First-principles data

Formula, Space group, Functional, Result
BaCoF₅, C2/m, r2SCAN+U, E_f -3.1 eV/atom
CdSbO₂Cl, P2₁/c, r2SCAN, total magnetic moment per atom 0.0 Bohr magnetons per atom